First-principles data

compound & case & method & remark & molecular adsorption energy (negative if bound) [eV] \\
\hline
amorphous SiO2 with 4.1 OH per nm² & Mo(CO)6 adsorbed on a full inhibitor layer of butylphosphonic acid (bound by BuPO3H2 + OH* → PC4H10O3* + H2O; 3.4 per nm²), 1.45 nm² cell & ωB97M-V//r2SCAN+rVV10 & not checked against measurements; one patch of a glass that a learned potential made; the slab has a lower form & -0.89 \\